Computed values

r2SCAN+rVV10 run on C-alloyed polar Pca2₁ Hf0.5Zr0.5O2 with C on 12.5% of cation sites, relaxed lattice parameters and positions (zero stress), one Hf14Zr14C4O64 SQS, no configurational averaging finished: mean Born effective charge of C = 2.55 e, mean Born effective charge of Hf = 5.13 e, mean Born effective charge of Zr = 5.20 e, mean Born effective charge of O = -2.42 e
r2SCAN+rVV10 run on monoclinic (P21/c) ZrO2 with C on 6.25% of the cation sites, stress-free, one quasi-random Zr30C2O64 cell finished: mean Born effective charge of C = 2.68 e, mean Born effective charge of Zr = 5.26 e, mean Born effective charge of O = -2.55 e